DFT results

DFT (r2SCAN) run on Be4As2Te in I-4m2, tetragonal finished: total magnetic moment per atom = 0.0 Bohr magnetons per atom
DFT (r2SCAN) run on Sc4Y3Se8 in R-3m, rhombohedral finished: cell volume per atom = 23 Å3/atom